Simulation summary

crystal	system	theory	remark	result
amorphous SiO2 bearing 4.1 OH groups per square nanometer	surface O atom (bonded to 2 Si, and to Ti of the adsorbate; 0.8 Å below the adsorbate-free surface's top heavy atom) beside intact adsorbed Ti(OMe)4, areal coverage of 0.69 per square nanometer	PBEsol ΔSCF on r2SCAN+rVV10 geometries	its lab check passed, but had no case like this; one small patch, and a learned potential made the glass; the surface is metastable, as it has a lower form	core-level O 1s binding energy (from the vacuum level of the adsorbate-free surface, calibrated to one measured line) 537.52 eV; core-level O 1s binding-energy shift (relative to the substrate's own line) -0.64 eV
clean AlN(10-10) surface	O atom (in C5H7O2; bonded to C, and to Al of the surface; O-C 1.41 Å, O-surface Al 1.76 Å) of reacted acetylacetone (enol) (split into C5H7O2 (on Al and N) and H (on N)), areal coverage of 1.08 per square nanometer	r2SCAN ΔSCF on r2SCAN+rVV10 geometries	its lab check passed, but had no case like this; other products may be lower	core-level O 1s binding energy (from the vacuum level of the adsorbate-free surface, calibrated to one measured line) 535.36 eV